Simulation summary

Formula & Space group & Functional & Bulk modulus [GPa] \\
\hline
Ca$_3$Ga$_2$Sb$_4$ & C2/c, No. 15 & PBEsol & 39 \\
Cd2HgZnSe4 & Cm & Stillinger-Weber (force field) & 56 \\